r2SCAN meta-GGA predicts that an O atom (bonded to 2 In and 1 Ga; 3.49 Å from the defect) at an O vacancy (charge +2; the missing O was bonded to 2 In and 1 Zn; nearest metals In at 2.3 Å, Zn at 2.6 Å, Zn at 2.8 Å, In at 2.9 Å and Zn at 3.2 Å) in a-InGaZnO (In:Ga:Zn = 2:1:2) (remark: not checked against measurements; a learned potential made the glass; without the cell's charged background, about 0.2 eV higher per unit of positive charge; with the core hole its sign may differ) has an O 1s BE shift (initial state only) vs. mean O BE of the defect-free film of 0.46 eV and an O 1s binding energy shift in the initial-state approximation, relative to the same atom without the defect of 0.05 eV.
r2SCAN meta-GGA predicts that an O atom (bonded to 1 In and 3 Ga; 3.34 Å from the defect) at an O vacancy (charge +2; the missing O was bonded to 3 In; nearest metals In at 1.8 Å, In at 2.1 Å, In at 2.5 Å, In at 3.3 Å and Ga at 3.3 Å) in amorphous indium gallium oxide with an atomic In:Ga ratio of 2:1 (remark: not checked against measurements; a learned potential made the glass; includes a lasting rearrangement of the glass; without the cell's charged background, about 0.2 eV higher per unit of positive charge; with the core hole its sign may differ) has an O 1s BE shift (initial state only) vs. mean O BE of the defect-free film of 1.01 eV and an O 1s binding energy shift in the initial-state approximation, relative to the same atom without the defect of -0.18 eV.
r2SCAN meta-GGA gives an O atom (bonded to 1 In and 2 Ga; 3.40 Å from the defect) at an O vacancy holding two H (charge +2; as one H on metal and a hydroxyl; the missing O was bonded to 3 Ga; nearest metals Ga at 1.9 Å, Ga at 1.9 Å, Ga at 3.1 Å, Ga at 3.8 Å and Ga at 3.9 Å) in amorphous indium gallium oxide with an atomic In:Ga ratio of 1:5 (remark: not checked against measurements; a learned potential made the glass; without the cell's charged background, about 0.2 eV higher per unit of positive charge; with the core hole its sign may differ) an O 1s BE shift (initial state only) vs. mean O BE of the defect-free film of 0.62 eV and an O 1s binding energy shift in the initial-state approximation, relative to the same atom without the defect of 0.27 eV.
r2SCAN meta-GGA predicts that an O atom (neighbours Ga at 1.80 Å (which has 4 O), In at 2.02 Å (6 O), In at 2.22 Å (7 O)) in amorphous In-Ga oxide (In:Ga = 1:2) (defect-free, quenched sample 7) (remark: not checked against measurements; a learned potential made the glass) has an O 1s BE shift (initial state only) vs. mean O BE of the defect-free film of -0.59 eV.
r2SCAN meta-GGA predicts that an O atom (bonded to 3 Ga; 3.21 Å from the defect) (the higher in shift of 2 such) at an O vacancy (charge 0; the missing O was bonded to 3 Ga; nearest metals Ga at 1.6 Å, Ga at 1.6 Å, Ga at 2.9 Å, Zn at 3.7 Å and Ga at 3.7 Å) in amorphous gallium zinc oxide with an atomic Ga:Zn ratio of 5:1 (remark: not checked against measurements; a learned potential made the glass; with the core hole its sign may differ) has an O 1s BE shift (initial state only) vs. mean O BE of the defect-free film of 0.33 eV and an O 1s binding energy shift in the initial-state approximation, relative to the same atom without the defect of 0.36 eV.
r2SCAN meta-GGA gives an O atom (neighbours Ga at 1.93 Å (which has 5 O), Ga at 1.99 Å (5 O), In at 2.26 Å (6 O), In at 2.27 Å (6 O); 1.67 Å from the defect) at an O vacancy (charge +2; the missing O was bonded to 3 Ga; nearest metals Ga at 1.6 Å, Ga at 2.1 Å, Ga at 2.7 Å, Ga at 2.7 Å and In at 3.2 Å) in amorphous InGaZnO4 (cooled at 3 K/ps) (remark: not checked against measurements; a learned potential made the glass; includes a lasting rearrangement of the glass; without the cell's charged background, about 0.2 eV higher per unit of positive charge; with the core hole its sign may differ) an O 1s BE shift (initial state only) vs. mean O BE of the defect-free film of 0.12 eV and an O 1s binding energy shift in the initial-state approximation, relative to the same atom without the defect of 0.59 eV.
r2SCAN meta-GGA gives an O atom (bonded to 1 In and 3 Zn; to 2 In and 2 Zn without the defect; 3.45 Å from the defect) at an O vacancy (charge +2; the missing O was bonded to 1 In and 3 Zn; nearest metals Zn at 1.6 Å, Zn at 2.2 Å, Zn at 2.2 Å, In at 3.2 Å and In at 3.3 Å) in amorphous In-Zn oxide (In:Zn = 1:2) (remark: not checked against measurements; a learned potential made the glass; includes a lasting rearrangement of the glass; without the cell's charged background, about 0.2 eV higher per unit of positive charge; with the core hole its sign may differ) an O 1s BE shift (initial state only) vs. mean O BE of the defect-free film of -0.16 eV and an O 1s binding energy shift in the initial-state approximation, relative to the same atom without the defect of -0.04 eV.
r2SCAN meta-GGA gives an O atom (bonded to 2 In and 1 Ga; 2.92 Å from the defect) at an O vacancy with one H 3.3 Å away (charge -1; as H on metal; the missing O was bonded to 3 In and 1 Zn; the metals nearest to the vacant site are In at 1.7 Å, In at 2.1 Å, In at 2.5 Å, In at 2.7 Å and Zn at 3.7 Å) in a-InGaZnO (In:Ga:Zn = 3:1:2) (remark: not checked against measurements; a learned potential made the glass; it may ionize in a larger cell; metals trap two of the electrons, and in HSE06 such forms are almost never as stable as charge +1; without the cell's charged background, about 0.2 eV higher per unit of positive charge; with the core hole its sign may differ) an O 1s BE shift (initial state only) vs. mean O BE of the defect-free film of -0.46 eV and an O 1s binding energy shift in the initial-state approximation, relative to the same atom without the defect of 0.10 eV.
r2SCAN meta-GGA predicts that an O atom (bonded to 3 In and 1 Ga; 2.69 Å from the defect) at an O vacancy holding two H (charge +2; as one H on metal and a hydroxyl; the missing O was bonded to 3 In and 1 Ga; nearest metals In at 2.1 Å, Ga at 2.2 Å, In at 2.2 Å, In at 2.5 Å and In at 3.4 Å) in amorphous In-Ga oxide (In:Ga = 3:1) (remark: not checked against measurements; a learned potential made the glass; without the cell's charged background, about 0.2 eV higher per unit of positive charge; with the core hole its sign may differ) has an O 1s BE shift (initial state only) vs. mean O BE of the defect-free film of 0.31 eV and an O 1s binding energy shift in the initial-state approximation, relative to the same atom without the defect of 0.52 eV.
r2SCAN meta-GGA predicts that an O atom (bonded to 4 Zn; 3.77 Å from the defect) at an O vacancy (charge 0; the missing O was bonded to 2 Ga and 1 Zn; nearest metals Ga at 1.6 Å, Ga at 1.8 Å, Zn at 2.5 Å, Zn at 3.0 Å and Zn at 3.4 Å) in amorphous gallium zinc oxide with an atomic Ga:Zn ratio of 1:5 (remark: not checked against measurements; a learned potential made the glass; with the core hole its sign may differ) has an O 1s BE shift (initial state only) vs. mean O BE of the defect-free film of -0.19 eV and an O 1s binding energy shift in the initial-state approximation, relative to the same atom without the defect of 0.00 eV.
r2SCAN meta-GGA gives an O atom (bonded to 3 Ga; 3.20 Å from the defect) at an O vacancy holding one H (charge +1; as H on metal; the missing O was bonded to 2 Ga and 1 Zn; nearest metals Ga at 1.8 Å, Zn at 2.1 Å, Ga at 2.7 Å, Ga at 3.6 Å and Ga at 3.6 Å) in amorphous gallium zinc oxide with an atomic Ga:Zn ratio of 2:1 (remark: not checked against measurements; a learned potential made the glass; without the cell's charged background, about 0.2 eV higher per unit of positive charge; with the core hole its sign may differ) an O 1s BE shift (initial state only) vs. mean O BE of the defect-free film of 0.48 eV and an O 1s binding energy shift in the initial-state approximation, relative to the same atom without the defect of -0.09 eV.
r2SCAN meta-GGA predicts that an O atom (bonded to 1 Ga and 2 Zn; 2.54 Å from the defect) at an O vacancy with one H 2.2 Å away (charge -1; as H on metal; the missing O was bonded to 3 Ga; the metals nearest to the vacant site are Ga at 1.6 Å, Ga at 1.6 Å, Ga at 2.5 Å, Ga at 3.2 Å and Ga at 3.3 Å) in a-InGaZnO (In:Ga:Zn = 1:3:2) (remark: not checked against measurements; a learned potential made the glass; metals trap two of the electrons, and in HSE06 such forms are almost never as stable as charge +1; without the cell's charged background, about 0.2 eV higher per unit of positive charge; with the core hole its sign may differ) has an O 1s BE shift (initial state only) vs. mean O BE of the defect-free film of -0.42 eV and an O 1s binding energy shift in the initial-state approximation, relative to the same atom without the defect of -0.26 eV.
r2SCAN meta-GGA gives an O atom (bonded to 2 In and 1 Ga; to 3 In and 1 Ga without the defect; 3.83 Å from the defect) at an O vacancy holding one H (charge -1; as H on metal; the missing O was bonded to 2 In and 2 Ga; nearest metals Ga at 1.6 Å, Ga at 1.7 Å, In at 2.5 Å, In at 2.9 Å and In at 3.5 Å) in a-InGaZnO (In:Ga:Zn = 3:2:1) (remark: not checked against measurements; a learned potential made the glass; metals trap two of the electrons, and in HSE06 such forms are almost never as stable as charge +1; includes a lasting rearrangement of the glass; without the cell's charged background, about 0.2 eV higher per unit of positive charge; with the core hole its sign may differ) an O 1s BE shift (initial state only) vs. mean O BE of the defect-free film of -0.17 eV and an O 1s binding energy shift in the initial-state approximation, relative to the same atom without the defect of -0.32 eV.
r2SCAN meta-GGA gives an O atom (of a hydroxyl; neighbours Ga at 1.87 Å (which has 4 O), Ga at 1.94 Å (5 O); H at 0.990 Å; 0.99 Å from the defect) at interstitial H (charge +1; as a hydroxyl; nearest metals Zn at 2.3 Å, Ga at 2.4 Å, Zn at 2.5 Å, Ga at 2.6 Å and Zn at 3.1 Å) in amorphous In-Ga-Zn oxide (In:Ga:Zn = 1:1:4) (remark: not checked against measurements; a learned potential made the glass; includes a lasting rearrangement of the glass; without the cell's charged background, about 0.2 eV higher per unit of positive charge; with the core hole its sign may differ) an O 1s BE shift (initial state only) vs. mean O BE of the defect-free film of 0.90 eV and an O 1s binding energy shift in the initial-state approximation, relative to the same atom without the defect of 0.96 eV.
r2SCAN meta-GGA predicts that an O atom (of a hydroxyl; neighbours Ga at 1.86 Å (which has 4 O), Zn at 2.16 Å (4 O), Zn at 2.20 Å (4 O); H at 1.046 Å; 1.05 Å from the defect) at interstitial H (charge -1; as a hydroxyl; nearest metals Ga at 2.3 Å, Zn at 2.4 Å, Zn at 2.6 Å, Zn at 2.7 Å and Zn at 2.9 Å) in amorphous gallium zinc oxide with an atomic Ga:Zn ratio of 1:1 (remark: not checked against measurements; a learned potential made the glass; metals trap two of the electrons; without the cell's charged background, about 0.2 eV higher per unit of positive charge; with the core hole its sign may differ) has an O 1s BE shift (initial state only) vs. mean O BE of the defect-free film of 0.73 eV and an O 1s binding energy shift in the initial-state approximation, relative to the same atom without the defect of 0.72 eV.
r2SCAN meta-GGA predicts that an O atom (bonded to 3 In; 3.00 Å from the defect) at an O vacancy holding one H (charge -1; as H on metal; the missing O was bonded to 2 In and 2 Ga; nearest metals Ga at 2.3 Å, In at 2.3 Å, Ga at 2.5 Å, In at 2.7 Å and Ga at 2.8 Å) in amorphous In-Ga oxide (In:Ga = 1:1) (remark: not checked against measurements; a learned potential made the glass; it may ionize in a larger cell; metals trap two of the electrons, and in HSE06 such forms are almost never as stable as charge +1; without the cell's charged background, about 0.2 eV higher per unit of positive charge; with the core hole its sign may differ) has an O 1s BE shift (initial state only) vs. mean O BE of the defect-free film of -0.30 eV and an O 1s binding energy shift in the initial-state approximation, relative to the same atom without the defect of -0.11 eV.
r2SCAN meta-GGA predicts that an O atom (bonded to 1 Ga and 3 Zn; 2.78 Å from the defect) at an O vacancy holding two H (charge 0; as two H on metals; the missing O was bonded to 1 Ga and 3 Zn; nearest metals Ga at 1.8 Å, Zn at 2.1 Å, Zn at 2.2 Å, Zn at 3.1 Å and Zn at 3.2 Å) in amorphous Ga-Zn oxide (Ga:Zn = 1:2) (remark: not checked against measurements; a learned potential made the glass; includes a lasting rearrangement of the glass; with the core hole its sign may differ) has an O 1s BE shift (initial state only) vs. mean O BE of the defect-free film of 0.40 eV and an O 1s binding energy shift in the initial-state approximation, relative to the same atom without the defect of -0.03 eV.
r2SCAN meta-GGA predicts that an O atom (bonded to 2 In and 2 Zn; 3.50 Å from the defect) at an O vacancy (charge +2; the missing O was bonded to 1 Ga and 3 Zn; nearest metals Zn at 1.7 Å, Zn at 2.4 Å, Ga at 2.4 Å, Zn at 3.0 Å and Ga at 3.3 Å) in a-InGaZnO (In:Ga:Zn = 1:1:2) (remark: not checked against measurements; a learned potential made the glass; includes a lasting rearrangement of the glass; without the cell's charged background, about 0.2 eV higher per unit of positive charge; with the core hole its sign may differ) has an O 1s BE shift (initial state only) vs. mean O BE of the defect-free film of 0.06 eV and an O 1s binding energy shift in the initial-state approximation, relative to the same atom without the defect of 0.10 eV.
r2SCAN meta-GGA predicts that an O atom (bonded to 3 In and 1 Zn; 3.71 Å from the defect) at an O vacancy (charge +2; the missing O was bonded to 4 In; nearest metals In at 2.2 Å, In at 2.5 Å, In at 2.6 Å, In at 2.7 Å and In at 3.1 Å) in a-InGaZnO (In:Ga:Zn = 3:1:1) (remark: not checked against measurements; a learned potential made the glass; without the cell's charged background, about 0.2 eV higher per unit of positive charge; with the core hole its sign may differ) has an O 1s BE shift (initial state only) vs. mean O BE of the defect-free film of 0.72 eV and an O 1s binding energy shift in the initial-state approximation, relative to the same atom without the defect of 0.15 eV.
r2SCAN meta-GGA gives an O atom (bonded to 2 In and 1 Zn; 2.82 Å from the defect) at an O vacancy (charge +2; the missing O was bonded to 2 In and 2 Zn; nearest metals Zn at 2.4 Å, In at 2.6 Å, Zn at 2.6 Å, In at 2.7 Å and In at 3.3 Å) in a-InGaZnO (In:Ga:Zn = 5:1:3) (remark: not checked against measurements; a learned potential made the glass; includes a lasting rearrangement of the glass; without the cell's charged background, about 0.2 eV higher per unit of positive charge; with the core hole its sign may differ) an O 1s BE shift (initial state only) vs. mean O BE of the defect-free film of -0.35 eV and an O 1s binding energy shift in the initial-state approximation, relative to the same atom without the defect of 0.03 eV.
r2SCAN meta-GGA gives an O atom (bonded to 3 Ga; 3.27 Å from the defect) at interstitial H (charge -1; as a hydroxyl; nearest metals Ga at 2.5 Å, Ga at 2.5 Å, Ga at 2.7 Å, Ga at 3.2 Å and Ga at 3.2 Å) in amorphous Ga2O3 (a-Ga2O3) (remark: not checked against measurements; a learned potential made the glass; metals trap two of the electrons; without the cell's charged background, about 0.2 eV higher per unit of positive charge; with the core hole its sign may differ) an O 1s BE shift (initial state only) vs. mean O BE of the defect-free film of 0.68 eV and an O 1s binding energy shift in the initial-state approximation, relative to the same atom without the defect of 0.07 eV.
r2SCAN meta-GGA predicts that an O atom (neighbours Ga at 1.84 Å (which has 4 O), Ga at 1.89 Å (4 O), Zn at 2.01 Å (5 O)) in amorphous In-Ga-Zn oxide (In:Ga:Zn = 1:3:6) (defect-free, quenched sample 5) (remark: not checked against measurements; a learned potential made the glass) has an O 1s BE shift (initial state only) vs. mean O BE of the defect-free film of 0.18 eV.
r2SCAN meta-GGA predicts that an O atom (bonded to 3 Ga; 2.78 Å from the defect) at an O vacancy (charge 0; the missing O was bonded to 3 Ga; nearest metals Ga at 1.5 Å, Ga at 1.6 Å, Ga at 2.6 Å, Ga at 3.5 Å and Zn at 3.5 Å) in amorphous In-Ga-Zn oxide (In:Ga:Zn = 1:4:1) (remark: not checked against measurements; a learned potential made the glass; with the core hole its sign may differ) has an O 1s BE shift (initial state only) vs. mean O BE of the defect-free film of 0.24 eV and an O 1s binding energy shift in the initial-state approximation, relative to the same atom without the defect of -0.70 eV.
r2SCAN meta-GGA predicts that an O atom (neighbours Zn at 1.92 Å (which has 3 O), In at 2.06 Å (6 O), In at 2.09 Å (4 O); 2.63 Å from the defect) at an O vacancy (charge +2; the missing O was bonded to 3 In; nearest metals In at 2.4 Å, In at 2.5 Å, Zn at 2.8 Å, In at 3.2 Å and In at 3.4 Å) in amorphous indium zinc oxide with an atomic In:Zn ratio of 2:1 (remark: not checked against measurements; a learned potential made the glass; without the cell's charged background, about 0.2 eV higher per unit of positive charge; with the core hole its sign may differ) has an O 1s BE shift (initial state only) vs. mean O BE of the defect-free film of 0.39 eV and an O 1s binding energy shift in the initial-state approximation, relative to the same atom without the defect of 0.43 eV.
r2SCAN meta-GGA gives an O atom (bonded to 2 Ga and 2 Zn; 3.81 Å from the defect) at interstitial H (charge -1; as a hydroxyl; nearest metals Zn at 2.3 Å, Zn at 2.4 Å, Ga at 2.6 Å, Zn at 2.8 Å and Ga at 3.1 Å) in a-InGaZnO (In:Ga:Zn = 1:2:1) (remark: not checked against measurements; a learned potential made the glass; metals trap two of the electrons, and in HSE06 such forms are almost never as stable as charge +1; without the cell's charged background, about 0.2 eV higher per unit of positive charge; with the core hole its sign may differ) an O 1s BE shift (initial state only) vs. mean O BE of the defect-free film of 0.30 eV and an O 1s binding energy shift in the initial-state approximation, relative to the same atom without the defect of 0.02 eV.
r2SCAN meta-GGA gives an O atom (bonded to 1 In and 3 Zn; 2.56 Å from the defect) at interstitial H (charge -1; as H on metal; nearest metals In at 1.8 Å, Zn at 1.8 Å, Zn at 2.8 Å, Zn at 2.9 Å and Zn at 3.0 Å) in amorphous In-Zn oxide (In:Zn = 1:5) (remark: not checked against measurements; a learned potential made the glass; usually not the lowest form at this charge; without the cell's charged background, about 0.2 eV higher per unit of positive charge; with the core hole its sign may differ) an O 1s BE shift (initial state only) vs. mean O BE of the defect-free film of -0.22 eV and an O 1s binding energy shift in the initial-state approximation, relative to the same atom without the defect of -0.15 eV.
r2SCAN meta-GGA predicts that an O atom (bonded to 2 In and 3 Zn; to 2 In and 2 Zn without the defect; 3.10 Å from the defect) at interstitial H (charge +1; as a hydroxyl; nearest metals In at 2.6 Å, In at 2.7 Å, In at 2.8 Å, Zn at 3.0 Å and In at 3.1 Å) in amorphous indium zinc oxide with an atomic In:Zn ratio of 1:1 (remark: not checked against measurements; a learned potential made the glass; without the cell's charged background, about 0.2 eV higher per unit of positive charge; with the core hole its sign may differ) has an O 1s BE shift (initial state only) vs. mean O BE of the defect-free film of 0.09 eV and an O 1s binding energy shift in the initial-state approximation, relative to the same atom without the defect of 0.17 eV.
r2SCAN meta-GGA gives an O atom (bonded to 1 In and 2 Ga; 2.60 Å from the defect) at interstitial H (charge -1; as H on metal; nearest metals In at 1.7 Å, In at 3.0 Å, Ga at 3.1 Å, Ga at 3.3 Å and Ga at 3.6 Å) in amorphous In-Ga-Zn oxide (In:Ga:Zn = 2:3:1) (remark: not checked against measurements; a learned potential made the glass; usually not the lowest form at this charge; without the cell's charged background, about 0.2 eV higher per unit of positive charge; with the core hole its sign may differ) an O 1s BE shift (initial state only) vs. mean O BE of the defect-free film of -0.06 eV and an O 1s binding energy shift in the initial-state approximation, relative to the same atom without the defect of -0.20 eV.
r2SCAN meta-GGA gives an O atom (neighbours Ga at 1.79 Å (which has 4 O), Ga at 1.89 Å (5 O), In at 2.13 Å (6 O); 3.44 Å from the defect) at an O vacancy holding two H (charge 0; as two H on metals; the missing O was bonded to 1 In, 2 Ga and 1 Zn; nearest metals Ga at 1.7 Å, Zn at 1.8 Å, In at 2.2 Å, Ga at 3.1 Å and In at 3.7 Å) in a-InGaZnO (In:Ga:Zn = 2:1:1) (remark: not checked against measurements; a learned potential made the glass; with the core hole its sign may differ) an O 1s BE shift (initial state only) vs. mean O BE of the defect-free film of -0.61 eV and an O 1s binding energy shift in the initial-state approximation, relative to the same atom without the defect of -1.03 eV.
r2SCAN meta-GGA gives an O atom (bonded to 2 In and 1 Ga; 2.84 Å from the defect) at an O vacancy holding one H (charge +1; as H on metal; the missing O was bonded to 2 In and 2 Zn; nearest metals Zn at 2.0 Å, In at 2.1 Å, In at 2.1 Å, Ga at 3.7 Å and Ga at 3.7 Å) in a-InGaZnO (In:Ga:Zn = 5:1:6) (remark: not checked against measurements; a learned potential made the glass; includes a lasting rearrangement of the glass; without the cell's charged background, about 0.2 eV higher per unit of positive charge; with the core hole its sign may differ) an O 1s BE shift (initial state only) vs. mean O BE of the defect-free film of 0.48 eV and an O 1s binding energy shift in the initial-state approximation, relative to the same atom without the defect of 0.19 eV.
r2SCAN meta-GGA gives an O atom (bonded to 2 In, 1 Ga and 1 Zn; 3.15 Å from the defect) at interstitial H (charge +1; as a hydroxyl; nearest metals Zn at 2.5 Å, In at 2.8 Å, In at 2.9 Å, In at 2.9 Å and In at 3.0 Å) in a-InGaZnO (In:Ga:Zn = 10:1:1) (remark: not checked against measurements; a learned potential made the glass; without the cell's charged background, about 0.2 eV higher per unit of positive charge; with the core hole its sign may differ) an O 1s BE shift (initial state only) vs. mean O BE of the defect-free film of 0.95 eV and an O 1s binding energy shift in the initial-state approximation, relative to the same atom without the defect of -0.04 eV.